Task: estimate the HSE06 result for HgZn2S3 (Fdd2, orthorhombic).
Answer: calculated band-gap energy 2.14 eV

Task: estimate the PBEsol result for Pt2Pd4In (C2/m, monoclinic).
Answer: DOS near E_F (about ±0.2 eV) 0.961 states/eV per atom, isotropic shear modulus μ (Hill approximation) 62.95 GPa, Young's modulus (Voigt–Reuss–Hill average) 171.5 GPa, ν_H 0.362, longitudinal sound speed in the polycrystalline material 4.489 km/s and isotropic aggregate V_S 2.085 km/s

Task: estimate the r2SCAN+SOC result for Sr3CaAl8 (R3m, rhombohedral).
Answer: DOS near E_F (about ±0.4 eV) 0.500 states/eV per atom

Task: estimate the HSE06 result for H_O in tetragonal zircon BiVO4 (substitution level 1/24).
Answer: a 7.324 Å, cell parameter along the c axis 6.435 Å, d_avg (doped site to nearest atom) 1.715 Å and volumetric strain based on volume per atom 0.759 %

Task: estimate the HSE06 result for BaIr2B2 (I4/mmm, tetragonal).
Answer: calculated band-gap energy 0.00 eV

Q: What does WC give for ScCuSnS3 (Cmc2_1, orthorhombic) (remark: doubtful: it includes the strain energy of another functional's geometry)?
A: The enthalpy of formation is -1.05 eV/atom.

Task: estimate the LDA result for Y4Sb3Bi (Pm-3m, cubic).
Answer: calculated gap between the highest occupied and lowest unoccupied levels 0.000 eV

Task: estimate the N12-SX result for RbNbCl6 (R-3, rhombohedral).
Answer: calculated band-gap energy 3.56 eV

Task: estimate the HSE06+D3 result for PbZnSeTe (P3m1, trigonal).
Answer: calculated band-gap energy 0.79 eV

Q: What does r²SCAN give for a neutral W-on-Nb antisite in NbW3 (P42/mmc) (32-atom cell)?
A: The mean outward displacement of first-shell atoms from the defect site is -0.011 Å and the maximum change in position of a host atom is 0.023 Å.

Q: What does LDA give for a (100)-oriented surface of BaZrIr (P4/nmm, tetragonal) (14.0-Å-thick slab) (remark: doubtful: it includes the strain energy of another functional's geometry)?
A: The surface energy γ is 1.14 J m-2.

Q: What does PBEsol give for the (010) surface of Pb4SnS3Se2 (Cm) (4.2 Å film)?
A: The ionization potential is 4.77 eV.

Q: What does r2SCAN+rVV10 give for a (100)-oriented surface of ScGeSe (P4/nmm, tetragonal) (7.3-Å-thick slab)?
A: The ionization potential is 5.24 eV.

Q: What does DSH give for V_Hf^× in Li2HfTeO6 (R3, rhombohedral) (periodic cell with 70 atoms)?
A: The calculated gap between the highest occupied and lowest unoccupied levels is 2.208 eV, the total magnetic moment per cell is 4 Bohr magnetons and the maximum atom-resolved spin moment is 0.767 Bohr magnetons.

Task: estimate the SCAN+rVV10 result for W_Cu (site 2 of 2) in kesterite-type Cu2ZnGeTe4 (substitution level 1/8) (remark: doubtful: the moment doesn't fit the electron count, so bands are partly filled on this k-mesh).
Answer: total magnetic moment per cell 1.155 Bohr magnetons and maximum atom-resolved spin moment 0.955 Bohr magnetons

Q: What does r2SCAN+D3(BJ) give for H4NI (P4/nmm, tetragonal)?
A: The volume is 13.2 A^3/atom.

Q: What does HSE06 give for the (110) surface of MgScCu2 (Fm-3m) (8.9 Å film)?
A: The calculated band-gap energy is 0.00 eV.

Task: estimate the B3PW91 result for Sb_P^× (site 1 of 2) in Al6P2As3Sb (Pm, monoclinic) (periodic cell with 72 atoms).
Answer: calculated largest energy gap near the Fermi level 1.862 eV and calculated gap between the highest occupied and lowest unoccupied levels 1.862 eV

Q: What does PBEsol give for CdZnSi2As4 (I-4, tetragonal)?
A: The second-order elastic constant C33 is 99.56 GPa, the second-order elastic constant C44 is 50.15 GPa, the ν_H is 0.274, the longitudinal sound speed in the polycrystalline material is 4.954 km/s, the isotropic aggregate V_S is 2.765 km/s and the θ_D from the mean sound velocity is 324.8 K.

Task: estimate the PBEsol+D3(BJ) result for a (100) film of CaAl2Se4 (about 7 Å thick (on the ordered crystal's own axes), with Te for the outermost Se).
Answer: ionization potential 5.88 eV

Q: What does PBEsol give for a (010)-oriented surface of Pt2GeBi (Pbcm, orthorhombic) (7.3-Å-thick slab)?
A: The average nearest-neighbor distance ⟨d_NN⟩ is 2.575 Å, the film thickness t from the outermost nuclear positions is 6.058 Å and the min. internuclear distance is 2.479 Å.

Task: estimate the PBEsol result for a thin (11-20)-oriented layer of PdAgSn2 (ca. 10 Å thick, outermost tin exchanged for bismuth).
Answer: E_vac − E_F 4.36 eV

Q: What does PET-MAD-S 1.6 (machine-learned potential) give for a (110)-oriented surface of Nb3Cu2 (I4/mmm, tetragonal) (4.6-Å-thick slab)?
A: The surface energy γ is 2.00 J m-2.

Q: What does MS-B86bl give for a neutral Zr vacancy in HfZrV4 (F-43m) (24-atom cell)?
A: The DOS near E_F (about ±0.4 eV) is 1.468 states/eV per atom.

Q: What does WC give for Au_Zn in Mg5ZnO6 (P4/mmm, tetragonal) (substitution level 1/4) (remark: doubtful)?
A: The total magnetic moment per cell is 0.375 Bohr magnetons and the maximum atom-resolved spin moment is 0.165 Bohr magnetons.

Task: estimate the r2SCAN+SOC result for La2YBiTe2 (C2, monoclinic).
Answer: calculated band-gap energy 0.00 eV

Q: What does r²SCAN give for Hf3CSb (Cmcm, orthorhombic)?
A: The a is 3.524 Å, the b is 11.49 Å, the cell parameter along the c axis is 8.881 Å, the crystal density is 12.36 g/cc, the average nearest-neighbor distance ⟨d_NN⟩ is 2.418 Å and the min. internuclear distance is 2.282 Å.

Q: What does SCAN give for Sn_Al in purple plague (AuAl2) (substitution level 1/16) (remark: doubtful: it includes the strain energy of another functional's geometry)?
A: The substitutional energy is 1.01 eV.

Task: estimate the r²SCAN result for ScHfP2 (I4_1/amd, tetragonal).
Answer: volume 18.2 A^3/atom

Q: What does HSE06 give for a (11-20)-oriented surface of TiVMo2N4 (P-6m2, hexagonal) (4.2-Å-thick slab) (remark: doubtful: it includes the strain energy of another functional's geometry)?
A: The surface energy γ is 2.84 J m-2.

Task: estimate the PBEsol result for Ta2NiAl3 (R-3m, rhombohedral).
Answer: volume 14.5 A^3/atom

Task: estimate the r²SCAN result for Mo_Nb in Ta2NbN3 (P-6, hexagonal) (substitution level 1/6).
Answer: a 5.212 Å, cell parameter along the c axis 2.911 Å, ⟨d⟩ from the doped site to its 6 NNs 2.167 Å and volumetric strain based on volume per atom -0.276 %